ZnN6 (P2_1/c, No. 14), biaxial ε_∥ = +1%, (001) plane by rVV10 → energy relative to the unstrained cell 0.377 meV/atom, mean in-plane stress, positive in tension 0.405 GPa
sulphur (S) (P3_221, No. 154), [1-100], [11-20] shear strain component = +1.2% by rVV10 → energy relative to the unstrained cell 0.071 meV/atom, shear stress 0.081 GPa
rock-salt SrO (Fm-3m), +2.4% shear strain between [001] and [110] by r2SCAN meta-GGA → energy relative to the unstrained cell 1.768 meV/atom, shear stress 1.332 GPa
CdSiN2 (I-42d, No. 122), biaxial ε_∥ = -0.75%, (001) plane by PET-OMAD-S (machine-learned potential) → energy relative to the unstrained cell 0.860 meV/atom, mean in-plane stress, positive in tension -1.574 GPa
In4AlSb5 (I-4m2, No. 119), [110], [001] shear strain component = +2.25% by r2SCAN meta-GGA → energy relative to the unstrained cell 1.674 meV/atom, shear stress 0.702 GPa
beta-tellurium trioxide, biaxial ε_∥ = -3%, (11-20) plane by r2SCAN meta-GGA → energy relative to the unstrained cell 23.71 meV/atom, mean in-plane stress, positive in tension -11.53 GPa
Pb3Sn2S2Se3 (R3m, No. 160), biaxial ε_∥ = -1.5%, (11-20) plane by r2SCAN meta-GGA → energy relative to the unstrained cell 2.333 meV/atom, mean in-plane stress, positive in tension -1.149 GPa
Ag2HgGeTe4 (I-42m), +1.5% biaxial strain in the (100) plane, other dimensions held by r2SCAN meta-GGA → energy relative to the unstrained cell 3.990 meV/atom, mean in-plane stress, positive in tension 1.278 GPa
Zn2Cd4SeTe5 (P3m1, No. 156), biaxial ε_∥ = -1.5%, (0001) plane by r2SCAN meta-GGA → energy relative to the unstrained cell 3.672 meV/atom, mean in-plane stress, positive in tension -1.250 GPa
zinc(II) oxide (ZnO) (F-43m, No. 216), -1.6% strain applied along the [110] axis by r2SCAN meta-GGA → energy relative to the unstrained cell 1.112 meV/atom, uniaxial stress, positive in tension -1.895 GPa
GeAs2Te4 (R-3m), -1.2% biaxial strain in the (0001) plane by r²SCAN+rVV10+SOC → energy relative to the unstrained cell 2.492 meV/atom, mean in-plane stress, positive in tension -1.218 GPa
SiAsS (P-1), +1.2% uniaxial strain along [100] by PET-MAD-S 1.6+D3(BJ) (machine-learned potential) → energy relative to the unstrained cell 0.291 meV/atom, uniaxial stress, positive in tension 0.347 GPa